Computed values

With DFT-r2SCAN, we obtain for an In atom (bonded to 5 O; 3.20 Å from the defect) at interstitial H (charge -1; as a hydroxyl; nearest metals Ga at 2.5 Å, In at 2.6 Å, In at 2.7 Å, In at 3.0 Å and In at 3.2 Å) in amorphous In-Ga-Zn oxide (In:Ga:Zn = 2:3:1) (remark: such values missed their lab check, which had only other elements; a learned potential made the glass; it may ionize in a larger cell; metals trap two of the electrons, and in HSE06 such forms are almost never as stable as charge +1; the sign means little, as η is near 1) an indium-115 quadrupolar coupling C_Q of -119 MHz and an EFG asymmetry parameter η of 0.96.
With DFT-r2SCAN, we obtain for an In atom (bonded to 6 O at 2.10 to 2.37 Å) in amorphous indium gallium zinc oxide with an atomic ratio of In:Ga:Zn = 10:1:1 (non-defective cell, melt-quench realization 6) (remark: such values missed their lab check, which had only other elements; a learned potential made the glass) an indium-115 quadrupolar coupling C_Q of -185 MHz and an EFG asymmetry parameter η of 0.86.
Calculations on an In atom (neighbours O at 2.11, 2.14, 2.25, 2.30 and 2.47 Å; H at 1.84 Å; nearest metal In at 3.15 Å; 1.84 Å from the defect) at an O vacancy with one H 2.1 Å away (charge -1; as H on metal; the missing O was bonded to 3 In and 1 Zn; the metals nearest to the vacant site are Zn at 1.7 Å, In at 1.7 Å, In at 2.1 Å, In at 2.6 Å and Zn at 3.6 Å) in amorphous indium gallium zinc oxide with an atomic ratio of In:Ga:Zn = 2:1:2 with HSE06 on r²SCAN geometries (remark: such values missed their lab check, which had only other elements; a learned potential made the glass; it may ionize in a larger cell; metals trap two of the electrons, and in HSE06 such forms are almost never as stable as charge +1) yield an indium-115 quadrupolar coupling C_Q of -332 MHz and an EFG asymmetry parameter η of 0.83.
With HSE06 on r²SCAN geometries, we obtain for an In atom (bonded to 7 O at 2.09 to 2.35 Å) in a-InGaO (In:Ga = 3:1) (non-defective cell, melt-quench realization 6) (remark: such values missed their lab check, which had only other elements; a learned potential made the glass) an indium-115 quadrupolar coupling C_Q of -197 MHz.
Calculations on an In atom (bonded to 5 O; to 4 O without the defect; 2.94 Å from the defect) at interstitial H (charge -1; as a hydroxyl; nearest metals In at 2.7 Å, In at 2.7 Å, In at 2.9 Å, In at 3.3 Å and In at 3.3 Å) in a-InZnO (In:Zn = 5:1) with DFT-r2SCAN (remark: such values missed their lab check, which had only other elements; a learned potential made the glass; metals trap two of the electrons, and in HSE06 such forms are almost never as stable as charge +1; includes a lasting rearrangement of the glass) yield an indium-115 quadrupolar coupling C_Q of -234 MHz and an EFG asymmetry parameter η of 0.68.
Calculations on an In atom (bonded to 5 O; to 6 O without the defect; 3.67 Å from the defect) at an O vacancy holding one H (charge -1; as H on metal; the missing O was bonded to 2 In and 2 Ga; nearest metals In at 1.9 Å, Ga at 2.1 Å, In at 2.2 Å, Ga at 2.3 Å and Ga at 3.4 Å) in a-InGaO (In:Ga = 2:1) with DFT-r2SCAN (remark: such values missed their lab check, which had only other elements; a learned potential made the glass; it may ionize in a larger cell; metals trap two of the electrons, and in HSE06 such forms are almost never as stable as charge +1; includes a lasting rearrangement of the glass) yield an indium-115 quadrupolar coupling C_Q of 306 MHz and an EFG asymmetry parameter η of 0.75.
Calculations on an In atom (bonded to 6 O; 2.90 Å from the defect) at interstitial H (charge -1; as a hydroxyl; nearest metals In at 2.4 Å, In at 2.6 Å, In at 2.6 Å, In at 2.9 Å and In at 2.9 Å) in In₂O₃ in the amorphous phase with DFT-r2SCAN (remark: such values missed their lab check, which had only other elements; a learned potential made the glass; it may ionize in a larger cell; metals trap two of the electrons, and in HSE06 such forms are almost never as stable as charge +1; includes a lasting rearrangement of the glass) yield an indium-115 quadrupolar coupling C_Q of 276 MHz and an EFG asymmetry parameter η of 0.31.
Calculations on an In atom (bonded to 6 O; 3.69 Å from the defect) at an O vacancy holding one H (charge -1; as H on metal; the missing O was bonded to 2 In and 1 Ga; nearest metals In at 2.0 Å, Ga at 2.2 Å, In at 2.3 Å, In at 3.4 Å and Ga at 3.6 Å) in amorphous indium gallium zinc oxide with an atomic ratio of In:Ga:Zn = 3:1:1 with LAK on r²SCAN geometries (remark: such values missed their lab check, which had only other elements; a learned potential made the glass; metals trap two of the electrons, and in HSE06 such forms are almost never as stable as charge +1) yield an indium-115 quadrupolar coupling C_Q of -244 MHz.
Calculations on an In atom (bonded to 6 O; 2.77 Å from the defect) at an O vacancy holding two H (charge 0; as two H on metals; the missing O was bonded to 1 In and 2 Ga; nearest metals Ga at 2.0 Å, Ga at 2.2 Å, In at 2.3 Å, Ga at 2.8 Å and Ga at 3.5 Å) in amorphous In-Ga oxide (In:Ga = 1:2) with DFT-r2SCAN (remark: such values missed their lab check, which had only other elements; a learned potential made the glass) yield an indium-115 quadrupolar coupling C_Q of -202 MHz and an EFG asymmetry parameter η of 0.54.
Calculations on an In atom (bonded to 6 O; 2.80 Å from the defect) at two interstitial H from a split H2 (charge 0; as one H on metal and a hydroxyl; the metals nearest to either H are In at 1.8 Å, Ga at 2.3 Å, In at 2.7 Å, In at 2.7 Å and In at 2.8 Å) in amorphous In-Ga oxide (In:Ga = 1:1) with LAK on r²SCAN geometries (remark: such values missed their lab check, which had only other elements; a learned potential made the glass) yield an indium-115 quadrupolar coupling C_Q of 113 MHz.
Calculations on an In atom (bonded to 5 O at 2.06 to 2.25 Å) in amorphous indium gallium zinc oxide with an atomic ratio of In:Ga:Zn = 3:2:1 (non-defective cell, melt-quench realization 5) with HSE06 on r²SCAN geometries (remark: such values missed their lab check, which had only other elements; a learned potential made the glass) yield an indium-115 quadrupolar coupling C_Q of 287 MHz.
Calculations on an In atom (bonded to 6 O; 2.71 Å from the defect) at interstitial H (charge -1; as a hydroxyl; nearest metals Zn at 2.4 Å, Zn at 2.6 Å, In at 2.7 Å, In at 2.8 Å and In at 2.8 Å) in amorphous In-Zn oxide (In:Zn = 2:1) with HSE06 on r²SCAN geometries (remark: such values missed their lab check, which had only other elements; a learned potential made the glass; it may ionize in a larger cell; metals trap two of the electrons, and in HSE06 such forms are almost never as stable as charge +1) yield an indium-115 quadrupolar coupling C_Q of 177 MHz.